Computed values

Compound	Space group	System	Method	Remark	Result
orthorhombic Ca2Zn4AlSn3	C222	-	SG4	-	density of states within about 0.4 eV of the Fermi level 0.274 states/eV per atom
tetragonal YScAs (101) surface	P4/nmm	10.8 Å thick film	optB86b-vdW	doubtful: it includes the strain energy of another functional's geometry	surface energy 1.7 J/m2
Sc3Ag2Ga4	C2/m	(010) surface, 8.8 Å film	HISS	doubtful: it includes the strain energy of another functional's geometry	surface energy 1.3 J/m2
rhombohedral Zr4Co7Ge3Si3	R3m	neutral V_{Co} (6-fold site), pure-element reservoirs, 34-atom supercell	DFT-r2SCAN	-	defect formation energy 2.4 eV
CaIr2O6	P-31m	(11-20) surface, 7.9 Å film	DFT-PBEsol	-	density of states within about 0.2 eV of the Fermi level 0.601 states/eV per atom; largest spin moment on one atom 0.000 μB
monoclinic Pd5Al2	C2/c	-	DFT-PBEsol	-	density of states within about 0.4 eV of the Fermi level 0.366 states/eV per atom
orthorhombic Ga4Al3P7	Imm2	In_{Ga} (site 2 of 2), substituted fraction x = 1/8	DD-RSH-CAM+SOC	-	calculated widest gap near the Fermi level 2.223 eV; calculated gap between filled and empty levels 2.223 eV
NbV2Mo	P4/mmm	(110) surface, 6.5 Å film	HSE12	-	density of states within about 0.2 eV of the Fermi level 0.848 states/eV per atom
ZrNbB2	Amm2	neutral Nb-on-Zr antisite, 28-atom cell, from the pure elements	r2SCAN+D3(BJ)-ATM	-	defect formation energy -0.1 eV
triclinic SrUSe2O8	P-1	neutral V_{O} (site 3 of 8), 24-atom host supercell	DSH	doubtful	calculated widest gap near the Fermi level 3.986 eV
NaAg2TlSe2	P-3m1	-	DFT-PBEsol	-	shear modulus (Hill average) 14.97 GPa; Young's modulus (Hill average) 39.65 GPa; elastic constant C11 91.04 GPa; elastic constant C12 57.00 GPa; elastic constant C13 23.34 GPa; elastic constant C33 29.26 GPa
monoclinic K2YSbS4	P2/m	neutral V_{S} (next to 2 Sb and 1 Y), 32-atom host supercell	ωB97X	-	calculated widest gap near the Fermi level 5.915 eV; calculated gap between filled and empty levels 5.915 eV
hexagonal Mg2Cu3Zn	P6_3/mmc	neutral Zn_{Cu}, pure-element reservoirs, 36-atom supercell	DFT-PBEsol	-	defect formation energy -0.2 eV
CaV2O5	Pmmn	Nb substituting for V, 12.5% Nb	DFT-r2SCAN	not the ground state	lattice constant a 3.588 Å; lattice constant b 11.44 Å; lattice constant c 4.957 Å; mean distance from the doped site to its nearest neighbour 1.779 Å; change in volume per atom 1.721 %
tetragonal FrNa2SbS4	I-42m	neutral V_{Sb}, 32-atom host supercell	N12	-	calculated gap between filled and empty levels 0.000 eV
hexagonal ordered Mn5Ge1.5Si1.5	P-62m	neutral V_{Mn} (next to 3 Ge, 10 Mn and 2 Si), 32-atom host supercell	DFT-r2SCAN	-	density of states within about 0.4 eV of the Fermi level 0.450 states/eV per atom; spin polarisation near the Fermi level -25.03 %; net spin moment of the cell 54.65 μB; largest spin moment on one atom 3.449 μB
ZrNi2Ga	-	(110) slab, thickness ≈ 8 Å	DFT-HSE06	-	calculated band gap 0.0 eV
cubic ZrCoZnIn	F-43m	-	DFT (LDA)	-	density of states within about 0.4 eV of the Fermi level 0.541 states/eV per atom
Na2Cu2ZrS4	C2/m	-	HSE12s	-	calculated band gap 0.9 eV
orthorhombic Pd3Bi (100) surface	Pmma	16.4 Å thick film	MACE-MPA-0 (machine-learned potential)	-	surface energy 0.9 J/m2
Au6Ag2In	C2/m	(100) surface, 8.7 Å film	DFT (LDA)	doubtful: it includes the strain energy of another functional's geometry	surface energy 1.5 J/m2
monoclinic CdHgSSe	Cm	neutral V_{S} (site 4 of 4), pure-element reservoirs, 32-atom supercell	DFT-r2SCAN	-	defect formation energy 1.9 eV
rhombohedral Pd3Se2	R32	neutral Se_{i}, 45-atom host supercell	r2SCAN+SOC	-	density of states within about 0.4 eV of the Fermi level 0.434 states/eV per atom
monoclinic AgInSe2O8	C2/m	-	DFT-PBEsol	-	mean electron mass 0.40 m_e
rhombohedral Sc6IrO12	R-3	neutral H_{i}, 38-atom host supercell	OFR2	-	net spin moment of the cell 5 μB; largest spin moment on one atom 1.456 μB
orthorhombic ordered Sn0.75Ge0.25Te	Amm2	-	rVV10	doubtful: it relaxed to a cell whose proportions differ from the given one's by over 8%	energy of formation -0.2 eV/atom
triclinic La8Ru3Pt2	P-1	-	DFT-r2SCAN	-	density of states within about 0.4 eV of the Fermi level 0.672 states/eV per atom
tetragonal Sc3Ni2Ga (101) surface	P4/mmm	12.0 Å thick film	r2SCAN+rVV10	-	work function 3.7 eV
cubic SrAuBi (110) surface	F-43m	7.5 Å thick film	DFT-HSE06	-	ionization energy 4.1 eV
monoclinic Mg2Cd2ZnTe5	Cm	neutral Mg_{Zn}, pure-element reservoirs, 40-atom supercell	r2SCAN+D3(BJ)+SOC	doubtful: it includes the strain energy of another functional's geometry	defect formation energy -1.2 eV
cubic V4AlSe8	F-43m	neutral Al_{i}, pure-element reservoirs, 26-atom supercell	DFT-HSE06	doubtful: it includes the strain energy of another functional's geometry	defect formation energy -1.8 eV
PdNi3GeSi	P3m1	-	r2SCAN+rVV10	-	density of states within about 0.2 eV of the Fermi level 0.534 states/eV per atom